Simulation summary

## ε-tellurium tetraiodide
r2SCAN+D3(BJ) results
lattice constant a: 16.99 Å
lattice constant c: 11.85 Å
density: 4.935 g/cm³
mean distance to the nearest neighbour: 2.870 Å
expt.: a = 16.12, c = 11.2 Å (tetragonal, X-ray diffraction), density 5.7 g/cm³ (tetragonal)